{"compound": "HfSe", "space_group": "No. 187", "method": "DFT-HSE06", "average volume per atom [Å^3/atom]": 19.2}
{"compound": "Mg3AlGaO6", "space_group": "R3m", "method": "MACE-MPA-0 (machine-learned potential)", "E_f [eV/atom]": -2.59}